DFT results

| compound | space group | method | remark | mean electron effective mass [electron masses] |
|---|---|---|---|---|
| monoclinic ScLaO₃ | C2/c, #15 | GGA-PBEsol | - | 1.25 |
| monoclinic Sr₂HfSnO₆ | C2/m, #12 | r2SCAN+D3(BJ)-ATM | - | 0.40 |
| cubic ordered CdTe₀.₇₅Se₀.₂₅ | P4̄3m, #215 | GGA-PBEsol | - | 0.05 |
| trigonal Na₆OS₂ | P3̄m1, #164 | SCAN+rVV10 | - | 0.30 |
| tetragonal ordered Na₀.₅Li₁.₅Te | P4̄m2, #115 | r2SCAN meta-GGA | doubtful | 0.39 |
| rhombohedral TiSeHI | R3m, #160 | rVV10 | - | 1.10 |
| trigonal ordered Ba₀.₅Sr₀.₅CdOS | P3m1, #156 | GGA-PBEsol | - | 0.23 |
| SrCaS4 | P2/c | GGA-PBEsol | - | 0.59 |
| La2Br4ICl | Amm2 | r2SCAN meta-GGA | - | 1.76 |
| orthorhombic CsRb₂AgF₄ | Imm2, #44 | DFT-LDA | - | 0.61 |
| tetragonal RbAg₂H₂F | I4/mmm, #139 | optB88-vdW | - | 0.53 |
| triclinic ordered MgBe₂Se₀.₅S₂.₅ | P1, #1 | GGA-PBEsol | - | 0.40 |